Simulation summary

HSE06 on r2SCAN geometries run on amorphous InGaZnO4 (cooled at 270 K/ps), Ga atom (bonded to 5 O at 1.87 to 2.10 Å), defect-free, quenched sample 7 (remark: such values missed their lab check; a learned potential made the glass) finished: C_Q (e²qQ/h) of ⁷¹Ga = -13.1 MHz